DFT results

At the SCAN+rVV10 level, In₃Ir₂Mg₃Rh(101̄0) surface [#189] (thickness t = 13.2 Å) shows a work function of 4.26 eV.
According to DFT-HSE06, CsI₂Li(100) surface [#129] (thickness t = 11.0 Å) has a calculated Eg^dir of 4.851 eV.
According to DFT-HSE06, a Rh_Sr center in tetragonal MoO₄Sr (1 out of 4) has a calculated largest energy gap near the Fermi level of 2.761 eV, a calculated energy gap between occupied and unoccupied states of 2.761 eV, a total spin magnetic moment of the cell of 1 μB and a highest spin magnetic moment among all atomic sites of 0.723 μB.
At the DFT-PBEsol level, BaMgPb [#129] shows an electronic DOS in a window of about ±0.4 eV centered on the Fermi energy of 0.297 states/eV per atom, a Hill shear modulus of 19.72 GPa, a Hill Young's modulus EH of 48.81 GPa, a stiffness matrix element C11 of 62.81 GPa, a stiffness matrix element C12 of 12.89 GPa and a stiffness matrix element C13 of 20.07 GPa.
According to HISS, Na₂O₆TeTi(112̄0) surface [#148] (thickness t = 5.4 Å) has an E_vac − E_VBM of 7.80 eV.
According to HSE06+D3(BJ), a neutral S vacancy (site 6 of 9) in TiSn4S9Se [P1] (30-atom cell, from the pure elements) (remark: doubtful: it includes the strain energy of another functional's geometry) has a defect formation enthalpy ΔHf of 2.11 eV.
According to OFR2, an Ag_Zn center in LN-type O₃SnZn (1 out of 8) has a total spin magnetic moment of the cell of 0.999 μB and a highest spin magnetic moment among all atomic sites of 0.390 μB.
According to r²SCAN+SOC, HfN₆Nb₂Ti₃ [#123] has an electronic DOS in a window of about ±0.4 eV centered on the Fermi energy of 0.406 states/eV per atom.
According to DFT-r2SCAN, CoSb2-type IrN₂(001) surface (thickness t = 4.6 Å) (remark: doubtful) has a surface formation energy of 0.62 J/m2.
At the DFT-r2SCAN level, a Nb_Ti center in O₅Ti₄ [#87] (1 out of 16) shows an energy of substitution of 1.80 eV.
At the DFT-HSE06 level, Al₃CuRu₂(100) surface [#51] (thickness t = 10.4 Å) (remark: doubtful: it includes the strain energy of another functional's geometry) shows a surface formation energy of 2.19 J/m2.
At the DFT-PBEsol level, a neutral V_Ag center (site 2 of 3) in Ag₂Se₃Sn [#43] (24-atom supercell, referenced to the pure elements) shows a defect formation enthalpy ΔHf of 0.59 eV.
At the r²SCAN0 level, La3BiO3 [C2/m] shows a calculated largest energy gap near the Fermi level of 1.983 eV and a calculated energy gap between occupied and unoccupied states of 1.983 eV.
At the DFT-PBEsol level, Al₃Ca₃Ge₂Zn(101̄0) surface [#189] (thickness t = 6.0 Å) shows a work function of 3.35 eV.
According to AM05, a Cd_Ga center in GaMg₄Rh [#140] (1 out of 4) has an electronic DOS in a window of about ±0.4 eV centered on the Fermi energy of 0.393 states/eV per atom.
According to DFT-PBEsol, a thin film exposing the (100) face of NbW₈ (thickness ≈ 10 Å, Mo substituted for the outermost W) (remark: doubtful) has an electronic DOS in a window of about ±0.2 eV centered on the Fermi energy of 0.912 states/eV per atom.